First-principles data

1. gaseous [(ZnBr2)2]⁻, doublet, rearranged, anion of: zinc dibromide dimer: ωB97X-D3(BJ) zinc–zinc distance 2.833 Å, shortest Zn–Br interatomic distance 2.322 Å